First-principles data

Calculations on La2 O6 Sr1 Ti1 [R32, No. 155] with DFT (PBEsol) yield an enthalpy of formation of -3.00 eV per atom.
Calculations on Ge5Si7 [P3m1] with PET-OMat-S (machine-learned potential) yield an enthalpy of formation of 0.03 eV per atom.
Calculations on I2 Sb1 Se16 Ta3 [F222, No. 22] with DFT (PBE) (remark: doubtful: it includes the strain energy of another functional's geometry) yield an enthalpy of formation of -0.33 eV per atom.
With DFT (r2SCAN), we obtain for Ba3 Hf1 O9 Ti2 [P4/mmm, No. 123] an enthalpy of formation of -3.54 eV per atom.